MgPdIn5 in P4/mmm; r2SCAN; reflectivity (450 nm) 80 %; reflectivity (550 nm) 84 %; reflectivity (633 nm) 84 %; reflectivity (650 nm) 83 %
rhombohedral La2SbTe in R-3m; r2SCAN+rVV10; reflectivity (450 nm) 33 %; reflectivity (550 nm) 31 %; reflectivity (633 nm) 28 %; reflectivity (650 nm) 28 %
tetragonal EuPd2Sb2 in P4/nmm; r2SCAN; mean atoms-in-molecules (AIM) charge on Eu 1.42 e; mean atoms-in-molecules (AIM) charge on Pd -0.67 e; mean atoms-in-molecules (AIM) charge on Sb -0.04 e
Zn2GaV3O8 in R-3; HSE06; calculated band-gap energy 3.09 eV
monazite samarium phosphate; r2SCAN shifted to the HSE06 gap (remark: 4f levels left out); photon energy at which the direct absorption coefficient reaches 1 μm⁻¹ 7.82 eV; calculated onset–gap separation (E_onset − E_gap) 0.23 eV; photon energy at which the direct absorption coefficient reaches 10 μm⁻¹ 8.09 eV; direct absorption coefficient at 589 nm 0.00 per μm; ideal solar cell efficiency for a 0.5 μm thick absorber with direct absorption only 0.0 %
hexagonal LaCo2Al in P63/mmc; r2SCAN; mean atoms-in-molecules (AIM) charge on La 1.32 e; mean atoms-in-molecules (AIM) charge on Co -1.33 e; mean atoms-in-molecules (AIM) charge on Al 1.33 e
tetragonal Rb2MgNiF6 in P4/mmm; r2SCAN+U; mean-field estimate of the ordering temperature 84 K; Weiss temperature -85 K; magnon bandwidth W 22 meV; fastest spin-wave speed 13 km s⁻¹; lowest magnon propagation speed 1.6 km s⁻¹
C8H16N2S4 in P21/c; r2SCAN+rVV10; mean atoms-in-molecules (AIM) charge on C 0.16 e; mean atoms-in-molecules (AIM) charge on H 0.06 e; mean atoms-in-molecules (AIM) charge on N -1.25 e; mean atoms-in-molecules (AIM) charge on S 0.05 e
monoclinic LaY2 in C2/m; r2SCAN; lanthanum electric field gradient (Vzz) -6.73 ×10²¹ V/m²; η of the EFG at La 0.29; La quadrupolar coupling magnitude 33.5 MHz; highest nuclear quadrupole resonance frequency of lanthanum 7.13 MHz
CsAgIn2I8 in P-3; r2SCAN+rVV10; indium electric field gradient (Vzz) -0.38 ×10²¹ V/m²; η of the EFG at In 0.00; In quadrupolar coupling magnitude 7.09 MHz; highest nuclear quadrupole resonance frequency of indium 1.18 MHz
TlAgHgF6 in P42nm; r2SCAN; DOS(EF) (with SOC) 0.11 per eV per atom
orthorhombic C6H8Cl8N4Pt in Pnnm; r2SCAN+rVV10; average electron effective mass 2.90 m_0
monoclinic Na2TbHoS4 in P2/m; r2SCAN shifted to the HSE06 gap; zero-frequency electronic refractive index 2.22; electronic contribution to the dielectric constant 4.93; n(589 nm) 2.33; birefringence in the long-wavelength limit 0.116; birefringence Δn at 589 nm 0.144; Abbe number (νd) 15
tetragonal La2RhZn3Ga4 in P-4m2; r2SCAN; number of electrons in occupied 3d states per Zn atom 9.9; normalized first moment of the occupied Zn 3d projected density of states about EF -7.55 eV; number of electrons in occupied 4s states per Ga atom 1.3; normalized first moment of the occupied Ga 4s projected density of states about EF -6.48 eV; number of electrons in occupied 4p states per Ga atom 2.5; normalized first moment of the occupied Ga 4p projected density of states about EF -2.66 eV
Rb4YbI6 in R-3c; r2SCAN+rVV10; calculated band-gap energy 0.96 eV
monoclinic Sr2AuGaP in P21/m; r2SCAN+rVV10; formation energy from the elements -0.88 eV atom⁻¹
tetragonal PrCo2As2 in I4/mmm; r2SCAN; absorptive part of the interband relative permittivity at 3 eV 10; absorptive part of the interband relative permittivity at 5 eV 11
monoclinic K2Mn3F8 in C2/m; r2SCAN+U; opposite-spin valence band edge below the VBM 3.31 eV; onset of opposite-spin states above the bottom of the conduction band 0.59 eV
orthorhombic Zr3Ti2Rh3 in Immm; r2SCAN; Weiss temperature 115 K
monoclinic BaMg3TiN4 in Cm; GW (G₀W₀@r2SCAN); calculated smallest direct band-gap energy Eg,dir 3.89 eV; Z(VBM) 0.74; Z factor at the conduction band edge 0.79; calculated E_gap with SO coupling 3.54 eV; calculated SOC-corrected minimum direct gap 3.89 eV
orthorhombic NaMg2IO6 in Pnnm; r2SCAN; average electron effective mass 0.56 m_0
tetragonal Y8Zr in I4/mmm; r2SCAN; dNN(Y–Y) 3.40 angstrom; shortest Y–Zr distance 3.42 angstrom
trigonal Cr2SeS3 in P3m1; HSE06; calculated band-gap energy 0.63 eV
Nb5Al3 in I4/mcm; r2SCAN; formation energy from the elements -0.31 eV atom⁻¹